DFT results

- BiLu2As in P6_3/mmc, hexagonal: phonons alone in r2SCAN, at 300 K mean free path of electrons at 300 K in r2SCAN 17.3 nm